DFT results

r2SCAN+rVV10//rev-vdW-DF2 gives the overall reaction TiCl4(g) + 4 SiH2Cl2(g) = TiSi2(s) + 2 SiCl2(g) + 8 HCl(g) (remark: this method missed its lab check, putting depositions too far uphill) an electronic reaction energy of 9.84 eV, a reaction free energy with each gas at 1 bar (200 °C) of 6.51 eV, a reaction free energy with each gas at 1 bar (300 °C) of 5.86 eV and a reaction free energy with each gas at 1 bar (400 °C) of 5.22 eV.
vdW-DF2 predicts that HfF4 adsorbed on the bare (110) facet of W (molecular adsorption, coverage 0.88 nm⁻²) (remark: the same calculation in r2SCAN+rVV10 missed its lab check) has an adsorption energy (negative if bound) of -1.24 eV.